Calculated properties

PBE gives OsRuAs4 (P2/m) (-0.75% uniaxial strain along [001]) a longest distance from As to its first shell of neighbours of 2.515 Å and a mean transverse strain of 0.138 %.
LDA gives Ga4Al3As7 (Cm) (+1.2% biaxial strain parallel to (100)) a longest distance from As to its first shell of neighbours of 2.464 Å and a strain normal to the (100) plane of -0.672 %.
PBE gives CoAuAs2S2 (P21) (-1.5% biaxial strain parallel to (010)) a longest distance from As to its first shell of neighbours of 2.600 Å and a strain normal to the (010) plane of 1.321 %.
r²SCAN predicts that In7AlAs8 (Pmm2) (+1.5% biaxial strain parallel to (001)) has a longest distance from As to its first shell of neighbours of 2.670 Å and a strain normal to the (001) plane of -1.634 %.
PBE gives ZnSnPAs (I212121) (-2% biaxial strain parallel to (001)) a longest distance from As to its first shell of neighbours of 2.625 Å and a strain normal to the (001) plane of 1.867 %.
PBE gives TaNbAsP (Imm2) (-2% biaxial strain in the (001) plane) a longest distance from As to its first shell of neighbours of 2.615 Å and a strain normal to the (001) plane of 2.091 %.
PBEsol predicts that MnP-type FeAs (Pnma) (-1.6% biaxial strain parallel to (001)) has a longest distance from As to its first shell of neighbours of 2.466 Å and a strain normal to the (001) plane of 1.363 %.
PBEsol predicts that BAlAsSb (Pmm2) (+1% uniaxial strain along [010]) has a longest distance from As to its first shell of neighbours of 2.438 Å and a mean transverse strain of -0.210 %.